According to r²SCAN, monoclinic Bi$_2$CmTiNbO$_9$ (P2$_1$) has an electrons per atom (filled shells, Bi 6s) of 1.8, a band centre from the valence band top (filled shells, Bi 6s) of -8.40 eV, an electrons per atom (filled shells, Bi 6p) of 1.3, a band centre from the valence band top (filled shells, Bi 6p) of -3.81 eV, an electrons per atom (filled shells, Cm 6d) of 1.1 and a band centre from the valence band top (filled shells, Cm 6d) of -3.41 eV.